DFT results

* rhombohedral FeI3 in R-3, No. 148: rVV10 (remark: doubtful) V/N 32 Å³ per atom
* rhombohedral Co4MoTi3 in R-3m, No. 166: EAM (force field) V/N 14 Å³ per atom
* Cs2NiH5 in P4/mmm: HISS V/N 19 Å³ per atom
* rhombohedral MoTi3C3N in R3m, No. 160, (10-10) in-plane biaxial strain of -2.25%: DFT (PBEsol) V/N 9 Å³ per atom
* RuCo4 in I4/m: PET-OMat-S (machine-learned potential) V/N 11 Å³ per atom
* CsNa2Bi in Fm-3m: r²SCAN0 V/N 34 Å³ per atom
* orthorhombic Ni6Co2FeMn3 in Pmm2, No. 25, (001) in-plane biaxial strain of -2%: DFT (r2SCAN) (remark: doubtful: it relaxed to a cell whose proportions differ from the given one's by over 8%) V/N 11 Å³ per atom
* TaCo in Pm-3m: PET-OMat-S (machine-learned potential) (remark: not the ground state) V/N 15 Å³ per atom